compound & symmetry & system & functional & remark & result \\
\hline
gallium nitride & - & Mn$_{\mathrm{Ga}}$-V$_{\mathrm{Ga}}$ pair, charge +1, spin 2, about C1 symmetry, nucleus: N with 3 Ga at 1.93 Å, 5.13 Å from the atom with the most spin & PBEsol on HSE06 geometries & a state with opposed spins is lower; the ground state is unsure & isotropic ¹⁴N hfcc 6.16 MHz; dipolar hyperfine coupling T of ¹⁴N (A∥ = A$_{iso}$ + 2T) 7.24 MHz; C$_Q$(¹⁴N) 2.47 MHz; spin-up minus spin-down electron count in the atom's Voronoi cell 0.643 electrons \\
cubic boron nitride & - & Mg$_{\mathrm{B}}$-Si$_{\mathrm{B}}$ pair, charge +1, spin 1/2, about Cs symmetry, nucleus: N with 4 B at 1.56 to 1.57 Å, 2.32 Å from the atom with the most spin & PBEsol on HSE06 geometries & - & isotropic ¹⁴N hfcc 2.91 MHz; dipolar hyperfine coupling T of ¹⁴N (A∥ = A$_{iso}$ + 2T) 3.30 MHz; C$_Q$(¹⁴N) 0.41 MHz; spin-up minus spin-down electron count in the atom's Voronoi cell 0.052 electrons \\
beta-silicon nitride & #176 & Si$_{\mathrm{N}}$-Ti$_{\mathrm{Si}}$ pair, charge 0, spin 1/2, on the N site with 3 Si at a mean 1.73 Å, about Cs symmetry, nucleus: N with 3 Si at 1.75 to 1.85 Å and 1 Ti at 2.35 Å, 2.35 Å from the atom with the most spin & PBEsol on HSE06 geometries & - & isotropic ¹⁴N hfcc -2.76 MHz; dipolar hyperfine coupling T of ¹⁴N (A∥ = A$_{iso}$ + 2T) -0.30 MHz; C$_Q$(¹⁴N) -1.06 MHz; spin-up minus spin-down electron count in the atom's Voronoi cell 0.011 electrons \\
aluminum nitride & - & B$_{\mathrm{Al}}$-C$_{\mathrm{N}}$ pair, charge 0, spin 1/2, about C1 symmetry, nucleus: N with 4 Al at 1.89 to 1.91 Å, 3.03 Å from the atom with the most spin & HSE06 hybrid DFT & - & isotropic ¹⁴N hfcc 6.91 MHz; dipolar hyperfine coupling T of ¹⁴N (A∥ = A$_{iso}$ + 2T) 2.77 MHz; C$_Q$(¹⁴N) 0.36 MHz; η$_Q$ 0.22; spin-up minus spin-down electron count in the atom's Voronoi cell 0.050 electrons; s-orbital spin population in the atom's PAW sphere 0.003 electrons \\
bixbyite yttrium oxide & - & N$_{\mathrm{O}}$-V$_{\mathrm{Y}}$ pair, charge -1, spin 1/2, on the Y site with 6 O at a mean 2.28 Å, about C1 symmetry, nucleus: N with 1 O at 1.38 Å and 2 Y at 2.41 to 2.55 Å, part of the defect and with the most spin & PBEsol on HSE06 geometries & this charge is never the stable one & isotropic ¹⁴N hfcc 17.7 MHz; dipolar hyperfine coupling T of ¹⁴N (A∥ = A$_{iso}$ + 2T) 31.4 MHz; C$_Q$(¹⁴N) -6.48 MHz; spin-up minus spin-down electron count in the atom's Voronoi cell 0.667 electrons \\
Si2N2O & Cmc21 & Al on Si's site next to N on O's site, charge 0, spin 1, about C1 symmetry, nucleus: N with 1 Si at 1.75 Å and 1 Al at 1.88 Å, part of the defect and with the most spin & PBEsol on HSE06 geometries & - & isotropic ¹⁴N hfcc 14.2 MHz; dipolar hyperfine coupling T of ¹⁴N (A∥ = A$_{iso}$ + 2T) -17.1 MHz; C$_Q$(¹⁴N) -4.05 MHz; spin-up minus spin-down electron count in the atom's Voronoi cell 1.435 electrons \\
bixbyite indium oxide & - & N$_{\mathrm{O}}$-Ti$_{\mathrm{In}}$ pair, charge +3, spin 1/2, on the In site with 6 O at a mean 2.19 Å, about C1 symmetry, nucleus: N with 1 O at 1.34 Å, 1 Ti at 1.97 Å and 1 In at 2.52 Å, part of the defect and with the most spin & r²SCAN on HSE06 geometries & in a test radical the isotropic part was over 25% off the all-electron value & isotropic ¹⁴N hfcc 41.5 MHz; dipolar hyperfine coupling T of ¹⁴N (A∥ = A$_{iso}$ + 2T) 32.4 MHz \\
monoclinic ZrO2 & P21/c & N on O's site next to N on O's site, charge +1, spin 1/2, on the O site with 3 Zr at a mean 2.09 Å and the O site with 3 Zr at a mean 2.09 Å, about C1 symmetry, nucleus: N with 1 N at 1.35 Å and 2 Zr at 2.11 to 2.21 Å, part of the defect and with the most spin & r²SCAN on HSE06 geometries & in a test radical the isotropic part was over 25% off the all-electron value & isotropic ¹⁴N hfcc 39.0 MHz; dipolar hyperfine coupling T of ¹⁴N (A∥ = A$_{iso}$ + 2T) 29.0 MHz \\